Simulation summary

In2AlPSb2 (space group I-4m2); PBEsol; bulk modulus K 53 GPa